{"compound": "Si-terminated bare CoSi2(111) surface (outermost trilayer Si-Co-Si)", "system": "surface Co atom (bonded to 7 Si, and to N of the adsorbate; 0.6 Å below the adsorbate-free surface's top heavy atom) beside intact adsorbed Co(CO)3(NO), at a coverage of 0.91/nm²", "method": "PBEsol ΔSCF on r²SCAN+rVV10 geometries", "remark": "its lab check passed, but had no case like this; at best metastable, as a reacted form is lower", "ΔEB(Co 2p3/2) relative to the substrate line [eV]": 0.02}
{"compound": "pristine cobalt (0001) substrate", "system": "surface Co atom (bonded to 9 Co, and to Mo of the adsorbate; 0.2 Å below the adsorbate-free surface's top heavy atom) beside the adsorbed product of the step MoOCl4 → MoOCl3* + Cl*, at a coverage of 1.19/nm²", "method": "r²SCAN ΔSCF on r²SCAN+rVV10 geometries", "remark": "its lab check passed, but had no case like this; the product may have lower forms; about the mean of a spin-split line", "ΔEB(Co 2p3/2) relative to the substrate line [eV]": 0.08, "Co 2p3/2 BE shift from the substrate line (initial-state part only) [eV]": 0.08, "screening component of the substrate-referenced cobalt 2p3/2 binding-energy shift [eV]": 0.00}